Computed values

Ni3S2(10-11) (R32) on top of Cu2CdSnTe4(001) (I-42m) by r2SCAN+rVV10 with HSE06 band edges (remark: this method failed a lab check: a barrier's change between two metals on one substrate) → electron injection barrier 0.34 eV, hole injection barrier 0.18 eV